Simulation summary

| Compound | Symmetry | Method | Mean distance from Ag to its 3 nearest neighbours [Å] |
|---|---|---|---|
| orthorhombic Ca4AgAu3P4 | Imm2 | DFT (r2SCAN) | 2.472 |